GGA-PBEsol predicts that tetragonal Au4 Hf1 Sc1 [P4/mmm] has an electronic density of states near the Fermi level (within about 0.2 eV) of 0.279 states/eV per atom, a G_H of 62.22 GPa, an E_Hill of 165.1 GPa, an elastic tensor component C11 of 194.3 GPa, an elastic tensor component C12 of 153.8 GPa and an elastic tensor component C13 of 109.9 GPa.
PBEsol+D3 gives the trigonal In4 N1 P3 (11-20) surface [P3m1] (8.0 Å thick layer) a computed direct band gap of 0.919 eV.
GGA-PBEsol predicts that a neutral Sb interstitial in Al6As5Sb [R3] (48-atom cell, from the pure elements) has an E_f of 3.20 eV.
HISS gives rhombohedral As1 Bi1 Se3 [R3m] a computed VBM–CBM gap of 0.89 eV.
GGA-PBEsol predicts that the Bi_Sn defect in cubic triniobium tin (substituted fraction x = 1/8) has an electronic density of states near the Fermi level (within about 0.4 eV) of 1.130 states/eV per atom.
HSE predicts that the Se_As defect (site 3 of 3) in trigonal Al6 As3 P2 Sb1 [P3m1] (substituted fraction x = 1/12) has a computed energy gap between occupied and unoccupied states of 0.000 eV.
r²SCAN predicts that the (001) surface of Ba2IrO4 [I4/mmm] (13.2 Å film) has a surface energy of 0.49 J/m².
r2SCAN+D3(BJ) gives the neutral V_Rh defect (site 5 of 5) in tetragonal Al1 Cu1 Rh14 [P4/mmm] (32-atom host supercell) an electronic density of states near the Fermi level (within about 0.4 eV) of 1.262 states/eV per atom.